Simulation summary

ZB GaAs, Pd_Ga defect, charge 0, spin 3/2, about Td symmetry, nucleus: As with 3 Ga at 2.45 Å and 1 Pd at 2.46 Å, 2.46 Å from the atom with the most spin, mean of 4 alike / HSE06 (remark: the ground state is unsure; the isotropic part lacks core polarization; in a test radical the isotropic part was over 25% off the all-electron value) / ⁷⁵As isotropic hfcc: 75.3 MHz / axial component T of the As-75 hyperfine tensor (A∥ = a_iso + 2T): 27.9 MHz